{"compound": "trigonal Pd₄Au₃Ag₂Cd₃", "space_group": "P3̄m1", "method": "PET-OMat-S (machine-learned potential)", "formation energy [eV/atom]": -0.23}